Simulation summary

cubic Ac1 O6 Os1 Rb2 (110) surface (No. 225), film thickness 9.2 Å by GGA-PBEsol -> density of electronic states g(E) within roughly 0.2 eV on either side of the Fermi level 0.449 states/eV per atom